Task: estimate the r2SCAN+D3(BJ)-ATM+SOC result for a (100)-oriented surface of ThIrSi$_3$ [I4mm, No. 107] (film thickness 8.5 Å).
Answer: surface energy 1.6 J/m2